{"formula": "Ge2SiS4", "sg": "P21/c", "xc": "r2SCAN+rVV10", "E_above_hull [meV per atom]": 56, "cohesive energy [eV/atom]": 4.04, "ρ [g cm⁻³]": 3.07}